First-principles data

| Formula | Case | Theory | Remark | d_avg of the bonds involved in the stretching mode [Å] |
|---|---|---|---|---|
| SiO2(101) (α-cristobalite, 4.9 single silanols/nm²) | band of the O-H stretch of hydrogen-bonded OH bonded to Si (one mode per cell) at the reacting site after the step Hf-O-H* + SiMe3(NMe2) → Hf-O-SiMe3* + HNMe2 (earlier: HfCl4 binds at O-H and loses Cl as HCl, then H2O replaces the grafted group's Cl with OH, releasing HCl (three times)), simulation cell of 1.6 nm² | PBEsol | another conformer than in r2SCAN+rVV10; the product may have lower forms | 1.007 |
| a-Si3N4 surface model with NH2 and NH terminations (areal densities of 4.3 and 4.3 nm⁻², respectively) | band of the symmetric N-H stretch of hydrogen-bonded NH2 bonded to Si (mixed with the antisymmetric N-H stretch of weakly hydrogen-bonded NH2 bonded to Si; one mode per cell) at the reacting site before the step N-H* + SiMe3(NMe2) → N-SiMe3* + HNMe2, simulation cell of 1.2 nm² | rev-vdW-DF2 | one small patch, and a learned potential made the glass | 1.018 |